First-principles data

Mg₃Au₄ (space group R3̄, #148); r2SCAN meta-GGA; volume-normalised absorption cross-section of a small spherical particle in water over 400–700 nm: 12 μm²/μm³; volume-normalised absorption cross-section of a small spherical particle in water over 700–1350 nm: 2.2 μm²/μm³
Li₃Rh₂NpSe₆ (space group C2/m, #12); r2SCAN meta-GGA; energy offset ΔE to the next same-spin valence band: 0.15 eV
CaAg2Ga4 (space group C2/m); r2SCAN meta-GGA; ρλ product along the least favorable axis: 16.8 ×10⁻¹⁶ Ω m²
CaRhIr₂Ga₄ (space group R3̄m, #166); r2SCAN meta-GGA; calcium 3d density of states at the Fermi energy per eV per calcium atom: 0.51; rhodium 4d density of states at the Fermi energy per eV per rhodium atom: 0.43; iridium 5d density of states at the Fermi energy per eV per iridium atom: 0.45; gallium 4s density of states at the Fermi energy per eV per gallium atom: 0.047; gallium 4p density of states at the Fermi energy per eV per gallium atom: 0.20
PtAgAuZn (space group P4mm, #99); r2SCAN meta-GGA; mean atomic volume: 16 Å3/atom
Ba₂AcPaN₄ (space group P2/m, #10); r2SCAN meta-GGA; Fermi-level density of states: 0.056 per eV per atom
LiCa2LaSe4 (space group P2/m); r2SCAN+rVV10; [101]-direction electron mass: 0.33 m₀; effective mass of electrons along the crystallographic b axis: 0.34 m₀; [101̄]-direction electron mass: 3.8 m₀
La₂YZrP₄ (space group P2/m, #10); r2SCAN meta-GGA; incompressibility: 94 GPa
LaNi₂Zn (space group Pmmn, #59); r2SCAN meta-GGA; average Bader volume of La: 23.1 Å³; average Bader volume of Ni: 16.3 Å³; average Bader volume of Zn: 16.1 Å³
Na₄MnPu₃Se₈ (space group R3̄m, #166); r2SCAN+rVV10; average Bader volume of Na: 9.5 Å³; average Bader volume of Mn: 13.3 Å³; average Bader volume of Pu: 20.7 Å³; average Bader volume of Se: 36.1 Å³
Sn2SeS (space group P21/m); r2SCAN+rVV10; 11 component of the elastic stiffness tensor in Voigt notation: 35.5 GPa; 12 component of the elastic stiffness tensor in Voigt notation: 32.2 GPa; 13 component of the elastic stiffness tensor in Voigt notation: 18.4 GPa; 22 component of the elastic stiffness tensor in Voigt notation: 80.2 GPa; 23 component of the elastic stiffness tensor in Voigt notation: 15.1 GPa; 33 component of the elastic stiffness tensor in Voigt notation: 54.8 GPa
Na₃PrI₆ (space group C2, #5); r2SCAN+rVV10 shifted to the HSE06 gap (remark: 4f levels left out); absorption threshold for vertical transitions at α = 1 μm⁻¹: 4.28 eV; calculated absorption onset energy minus bandgap: 0.23 eV; absorption threshold for vertical transitions at α = 10 μm⁻¹: 4.41 eV; absorption coefficient at 589 nm from direct transitions: 0.00 per μm; ideal PCE at 0.5 μm absorber thickness (direct transitions only): 0.0 %
Rb₂GeBr₂Cl₄ (space group I4/mmm, #139); r2SCAN+rVV10; mh* (ab plane): 2.3 m₀; mh* along c: 0.94 m₀
AuGe5Se4 (space group I4/mmm); r2SCAN meta-GGA; CIELAB lightness: 88; CIELAB red-green coordinate a*: -2; b*: 3; chroma (C*ab): 3
BaRhZn₂ (space group R3̄m, #166); r2SCAN meta-GGA; CIELAB lightness: 79; CIELAB red-green coordinate a*: 3; b*: -3; chroma (C*ab): 4
NaSc₂I₆ (space group P3̄1c, #163); r2SCAN+rVV10; average Bader volume of Na: 9.9 Å³; average Bader volume of Sc: 12.0 Å³; average Bader volume of I: 49.0 Å³
Y3Mg3AgGa2 (space group P-62m); r2SCAN meta-GGA; average partial charge on yttrium by Bader partitioning: 1.52 e; average partial charge on magnesium by Bader partitioning: 1.32 e; average partial charge on silver by Bader partitioning: -3.19 e; average partial charge on gallium by Bader partitioning: -2.68 e
NiMn3Cr2(PO4)6 (space group P1); r2SCAN+U; formation energy: -2.2 eV/atom
CaMg2Au2 (space group I4/mmm); r2SCAN meta-GGA; average Bader volume of Ca: 15.2 Å³; average Bader volume of Mg: 7.2 Å³; average Bader volume of Au: 40.8 Å³
RbCu₂TaTe₄ (space group Ama2, #40); r2SCAN+rVV10; density of states effective mass for electrons: 3.6 m₀; effective DOS Nc (T = 300 K): 1.7e+20 per cm³; energy separation to the next conduction band: 0.00 eV; effective mass of a hole (m*h): 0.74 m₀; valence band DOS mass: 1.3 m₀; effective DOS Nv (T = 300 K): 3.8e+19 per cm³
La3In (space group P63/mmc); r2SCAN meta-GGA; formation energy: -0.4 eV/atom
K₃Ir₂H₉ (space group P6₃/mmc, #194); r2SCAN meta-GGA; G: 11.2 GPa; elastic modulus (E): 28.5 GPa; Poisson's ratio ν: 0.28; mass per unit volume: 4.19 g/cm3; K: 21.4 GPa; universal elastic anisotropy index: 0.43
GdIr₃B₂ (space group P6/mmm, #191); r2SCAN meta-GGA; magnetization M: 1.2 μB per atom
MnRh4Zn2Sn (space group P4/mmm); r2SCAN meta-GGA; total DOS at the Fermi energy calculated with SOC: 0.45 per eV per atom